{"formula": "hexagonal Pa2CuAu3 intermetallic", "sg": "P6/mmm", "xc": "DFT-r2SCAN", "calculated density [g/cm³]": 15.37, "energy above the convex hull of competing phases [meV/atom]": 11, "atomisation energy per atom [eV atom⁻¹]": 4.95, "DOS(E_F) [per eV per atom]": 0.39}
{"formula": "hexagonal strontium arsenide SrAs", "sg": "P-62m", "xc": "DFT-HSE06", "theoretical band gap [eV]": 0.65}
{"formula": "tetragonal strontium ferrate(VI) (SrFeO4)", "sg": "I41/a", "xc": "DFT-HSE06", "theoretical minimum direct band gap [eV]": 3.08}
{"formula": "triclinic K2CaSi4O10", "sg": "P-1", "xc": "r2SCAN+rVV10", "B_0 [GPa]": 42}
{"formula": "monoclinic MoIrPt2 intermetallic", "sg": "C2/m", "xc": "DFT-r2SCAN", "net magnetic moment μ [μB/atom]": 0.00}
{"formula": "SrLaPd2", "sg": "Pmmn", "xc": "DFT-r2SCAN", "theoretical band gap [eV]": 0.00}
{"formula": "monoclinic copper hafnium tantalum oxide Cu3HfTa3O12", "sg": "P2/c", "xc": "DFT-r2SCAN", "calculated density [g/cm³]": 8.41, "energy above the convex hull of competing phases [meV/atom]": 22, "atomisation energy per atom [eV atom⁻¹]": 6.49, "DOS(E_F) [per eV per atom]": 0.28}
{"formula": "CsBeNbSe4", "sg": "I-4", "case": "(100) surface", "xc": "DFT-r2SCAN", "surface formation energy [J m⁻²]": 0.10}
{"formula": "hexagonal scandium zirconium nitride Sc2Zr7N10", "sg": "P63/mmc", "xc": "DFT-r2SCAN", "cell volume per atom [Å³/atom]": 12.2}
{"formula": "cubic Ba3LaRu2Ta2O12", "sg": "Pn-3m", "xc": "DFT-r2SCAN", "energy gain of the most stable spin configuration, collinear or otherwise, over ferromagnetic alignment [meV per magnetic atom]": 0.0}
{"formula": "cubic Ti2CN", "sg": "Fd-3m", "case": "(100)-oriented surface", "xc": "the study of adsorption in BEEF-vdW (on RPBE's structures)", "Bayesian error estimate σ for the adsorption energy of hydrogen (BEEF-vdW) [eV]": 0.11}
{"formula": "MgFe2Ir4Be", "sg": "I41/amd", "case": "(114) surface", "xc": "DFT-r2SCAN", "surface formation energy [J m⁻²]": 2.65}
{"formula": "tetragonal ZnAu2GeO4", "sg": "I-42d", "xc": "DFT-HSE06", "cell volume per atom [Å³/atom]": 15.2}
{"formula": "ZnGa2GeAs4", "sg": "I-4", "case": "compare: mixture", "xc": "PBEsol against the same mixture relaxed again", "E(compound) − E(competing-phase mixture) in PBEsol [meV/atom]": 6}
{"formula": "hexagonal titanium technetium silicide TiTcSi", "sg": "P-62m", "case": "(20-21)-oriented surface", "xc": "DFT-r2SCAN", "surface formation energy [J m⁻²]": 2.75}
{"formula": "cubic cobalt boride Co23B6", "sg": "Fm-3m", "xc": "DFT-r2SCAN", "calculated density [g/cm³]": 8.45, "energy above the convex hull of competing phases [meV/atom]": 34, "atomisation energy per atom [eV atom⁻¹]": 5.11, "DOS(E_F) [per eV per atom]": 0.78}
{"formula": "tetragonal platinum copper germanide Pt5CuGe3", "sg": "I-4m2", "xc": "DFT-r2SCAN", "cell volume per atom [Å³/atom]": 16.4}
{"formula": "triclinic gadolinium lutetium molybdenum oxide GdLu7Mo12O48", "sg": "P1", "xc": "DFT-r2SCAN", "formation energy from the elements [eV atom⁻¹]": -2.70}
{"formula": "triclinic ordered LiSrGa0.75Al0.25N2", "sg": "P-1", "xc": "r2SCAN+U, at the ground state's structure", "Ce(III) 5d level depth below E_C (est.) [eV]": 0.60}
{"formula": "hexagonal nickel germanide Ni3Ge2", "sg": "P-6m2", "case": "interstitial C atom", "xc": "DFT-r2SCAN", "binding energy for single-C insertion [eV]": -2.48, "ΔV_rel(C_i) [Å^3]": 11.0, "change in total magnetization of the cell upon insertion of one C atom [μ_B]": 0.00}
{"formula": "tetragonal Ni2Au3Zn2Ga intermetallic", "sg": "P4/mmm", "xc": "DFT-r2SCAN", "cell volume per atom [Å³/atom]": 14.2}
{"formula": "CsWO3F", "sg": "P-1", "xc": "DFT-r2SCAN", "net magnetic moment μ [μB/atom]": 0.00}
{"formula": "tetragonal Fe3Cd intermetallic", "sg": "P42/mcm", "xc": "DFT-r2SCAN", "net magnetic moment μ [μB/atom]": 2.04}
{"formula": "rhombohedral Mg2Cu3Ga intermetallic", "sg": "R-3m", "case": "(11-23)-oriented surface", "xc": "DFT-r2SCAN", "surface formation energy [J m⁻²]": 1.37}